Crystal	Case	Method	Remark	Result
clean (111) surface of copper in comparison with amorphous SiO2 bearing 4.1 OH per square nanometer	initial uptake of HfCl4 after the inhibitor pyridine (100 Pa; a full layer wherever it stays), precursor at 10 Pa	transition-state theory on r²SCAN+rVV10 (no better than guessing on published processes)	this method missed its lab check on sticking probabilities; first steps on ideal surfaces, not a film's selectivity; one patch of a glass that a learned potential made; the limits are for a further step that takes 1 s or no time; the slab has a lower form; this approach missed its lab check on selectivity; uptake on Cu(111) is rough	lower limit of the common logarithm of the Cu(111)-to-SiO2 uptake-rate ratio at 150 °C -20.7; lower limit of the common logarithm of the Cu(111)-to-SiO2 uptake-rate ratio at 250 °C -19.8; lower limit of the common logarithm of the Cu(111)-to-SiO2 uptake-rate ratio at 350 °C -7.1; upper end of the range of log10(rate on Cu(111) / rate on SiO2) for uptake at 150 °C -10.7; upper end of the range of log10(rate on Cu(111) / rate on SiO2) for uptake at 250 °C -9.4; upper end of the range of log10(rate on Cu(111) / rate on SiO2) for uptake at 350 °C 0.0
the reaction CH2CC* + O* → CHCC* + OH* on Mo(321)	-	harmonic transition-state theory on r²SCAN+rVV10//rev-vdW-DF2	the same calculation in rev-vdW-DF2 missed its lab check on barriers	log10 of the forward rate coefficient in s⁻¹ per surface site at 200 °C, for unit coverages of the reactants -2.5; log10 of the forward rate coefficient in s⁻¹ per surface site at 300 °C, for unit coverages of the reactants 0.2; log10 of the forward rate coefficient in s⁻¹ per surface site at 400 °C, for unit coverages of the reactants 2.1; log10(k_rev/s⁻¹) at 300 °C, per site at unit coverages 2.0